crystal	system	theory	remark	quadrupole coupling C_Q of ¹⁷O [MHz]
amorphous In-Ga-Zn oxide (In:Ga:Zn = 1:4:1)	O atom (bonded to 1 In and 2 Ga at 1.82 to 2.17 Å), defect-free, quenched sample 5	r²SCAN with semicore states	such values missed their lab check; a learned potential made the glass	5.42